Sr2HfTiO6 (Amm2)
functional: DFT-r2SCAN
electron effective mass: 2.69 m_e

MgCdZn2Se4 (Pm), +0.8% biaxial strain in the (001) plane
functional: DFT-PBE
longest Zn bond length in the first coordination shell: 2.547 Å
relative change in the (001) interplanar spacing: -0.724 %

Ti4ZnGeC2 (P-6m2)
functional: PET-OMat-S (machine-learned potential)
formation energy: -0.72 eV per atom

orthorhombic Bi1 Li1 O6 Te1 (Imma), (001) biaxial strain, ε = +1%
functional: DFT-r2SCAN
longest O bond length in the first coordination shell: 2.104 Å
relative change in the (001) interplanar spacing: -0.755 %